DFT results

Cu4Zn8In [I4/mmm] by r²SCAN -> electrons per atom (filled shells, In 5p) 3.2, band centre from the Fermi level (filled shells, In 5p) -3.77 eV